Simulation summary

compound	case	method	remark	result
the reaction Cu(acac)* → Cu(CH3C(O)CHC(CH2)O)* + H* on Cu(111)	acac: acetylacetonate	rev-vdW-DF2	this method missed its lab check	barrier height from the adsorbed reactant to the transition state 1.29 eV
the reaction CH2C(O)CHCHCH* → CH2C(O)CHCCH* + H* on Mo(110)	-	RPBE//rev-vdW-DF2	-	barrier height from the adsorbed reactant to the transition state 0.60 eV
elementary step CH3CH2OH* + * → CH3CHOH* + H* on Ir(111)	-	r2SCAN+rVV10//rev-vdW-DF2	the same calculation in rev-vdW-DF2 missed its lab check	barrier height from the adsorbed reactant to the transition state 0.70 eV; transition-state energy relative to the gas-phase reactant -0.30 eV
H dissociation step AlH(N(CH3)2)(ad) → Al(N(CH3)2)(ad) + H(ad) on the Al/Sc-terminated Al3Sc(111) slab	-	rev-vdW-DF2	this method missed its lab check	barrier height from the adsorbed reactant to the transition state 0.58 eV
AlFI_ad → AlI_ad + F_ad on Al-terminated γ-TiAl (110)	-	optB88-vdW//rev-vdW-DF2	the same calculation in rev-vdW-DF2 missed its lab check	barrier height from the adsorbed reactant to the transition state 0.54 eV
elementary step Al(N(CH3)2)Br* → N(CH3)2* + AlBr* on Al3Ta(110) (Al termination)	-	RPBE//rev-vdW-DF2	-	barrier height from the adsorbed reactant to the transition state 1.08 eV
*Rh(CH2CHCCH2) → *Rh + *CH2CHCCH2 on Rh(211)	-	r2SCAN+rVV10//rev-vdW-DF2	the same calculation in rev-vdW-DF2 missed its lab check; the slab's lower magnetic state isn't used	barrier height from the adsorbed reactant to the transition state 0.37 eV
elementary step CH3NH* + * → CH3N* + H* on Al3Ti(110) with Al termination	-	rev-vdW-DF2	this method missed its lab check	barrier height from the adsorbed reactant to the transition state 0.84 eV
CH3O(ad) → CH3(ad) + O(ad) on β-Mo2N(001) (Mo/N-terminated)	-	optB88-vdW//rev-vdW-DF2	the same calculation in rev-vdW-DF2 missed its lab check	barrier height from the adsorbed reactant to the transition state 1.33 eV
the reaction Co(CH2CCH2)(CO)3* → Co(CO)3* + CH2CCH2* on Co(0001)	-	r2SCAN+rVV10//rev-vdW-DF2	the same calculation in rev-vdW-DF2 missed its lab check; its magnetic state may differ from rev-vdW-DF2's	barrier height from the adsorbed reactant to the transition state 0.51 eV
reaction Al(iPr-amd)(CH3)2* → Al(CH3)2* + iPr-amd* on Al-terminated θ-CuAl2(001)	iPr-amd: N,N'-diisopropylacetamidinate	optB88-vdW//rev-vdW-DF2	the same calculation in rev-vdW-DF2 missed its lab check	barrier height from the adsorbed reactant to the transition state 0.23 eV; transition-state energy relative to the gas-phase reactant -0.93 eV
Al(CH3CH(CH2)CH3)3Cl* → Al(CH3CH(CH2)CH3)3* + Cl* on the Al/Co-terminated CoAl(110) surface	-	RPBE//rev-vdW-DF2	the program warned about an electronic state; the barrier may be too low, as DFT didn't follow the whole path	barrier height from the adsorbed reactant to the transition state 0.01 eV
reaction Ir(Me-amd)(CO)* → Ir(Me-amd)* + CO* on Si-terminated IrSi(011) (axes b < a < c)	Me-amd: N,N'-dimethylacetamidinate	rev-vdW-DF2	this method missed its lab check	barrier height from the adsorbed reactant to the transition state 1.25 eV
ring-to-chain isomerization of adsorbed C6 on Si-terminated NiSi2(111)	chain-C6: a chain of bare carbon atoms, ring-C6: a ring of bare carbon atoms	optB88-vdW//rev-vdW-DF2	the same calculation in rev-vdW-DF2 missed its lab check; the surface itself rearranges	barrier height from the adsorbed reactant to the transition state 0.65 eV
reaction CoCp(CO)* → Co(CO)* + (Cp)* on Co/Si-terminated CoSi(100)	-	RPBE//rev-vdW-DF2	-	barrier height from the adsorbed reactant to the transition state 1.35 eV
splitting of Mo(PF3)5* into Mo(PF3)4* and PF3* on the Mo3Si(110) surface with silicon as the outermost layer	-	r2SCAN+rVV10//rev-vdW-DF2	the same calculation in rev-vdW-DF2 missed its lab check; a ligand is bound by another atom than usual; the top lies below the separated reactants or products	barrier height from the adsorbed reactant to the transition state -0.01 eV